DFT results

Q: What does ωB97M-V/SMD//B3LYP-D4 give for the neutral hydrolysis of the Si–H bond of SiGe in aqueous media (cluster model: Si(GeH3)2F–H) (3 further explicit waters, in pure water, associative path) (remark: this method missed its lab check)?
A: The Gibbs free energy barrier at 25 °C (largest rise from the reactants or any preceding minimum) is 79.6 kJ/mol and the base-10 logarithm of the per-bond Eyring rate (s⁻¹) in neat water at 25 °C is -1.1.

Task: estimate the LC-ωPBE-D3(BJ)/SMD//B3LYP-D4 result for the aqueous cleavage of the Si-N bond of Si(NH2)3-N(SiH3)2 (a cluster model of silicon nitride) by F⁻ (3 further explicit waters, etchant at 1 mol/L, associative path) (remark: this method missed its lab check; ωB97M-V's Si-N barriers are far below those from measured etch rates).
Answer: Gibbs free energy barrier at 25 °C (largest rise from the reactants or any preceding minimum) 98.9 kJ/mol and per-bond log10 TST rate (rate in s⁻¹) for 1 M etchant at T = 25 °C -4.5

Q: What does ωB97M-V/SMD//B3LYP-D4 give for the cleavage of the Ge-H bond in GeH(GeH3)2-H (Ge cluster model) by aqueous OH⁻ (1 further explicit water, etchant at 1 mol/L, an alternative to the lowest path found, direct path with no adduct) (remark: this method missed its lab check; with so few waters the separated reactants lie too high, so the etchant seems too reactive; ωB97M-V's barriers for Ge and SiGe are far above those from measured etch rates)?
A: The Gibbs free energy barrier at 25 °C (largest rise from the reactants or any preceding minimum) is 113.1 kJ/mol.

Task: estimate the r2SCAN-D4/SMD//B3LYP-D4 result for HF2⁻ attack on Si(SiH3)3–Cl (molecular model of silicon after a halogen etch) in water with rupture of the Si–Cl bond (3 further explicit waters, etchant at 1 mol/L, direct path with no adduct) (remark: this method missed its lab check; rough, as its top isn't a saddle).
Answer: ΔG‡ at 25 °C (maximum rise in G from the reactants or any prior on- or off-path minimum) 67.8 kJ/mol and per-bond log10 TST rate (rate in s⁻¹) for 1 M etchant at T = 25 °C 0.9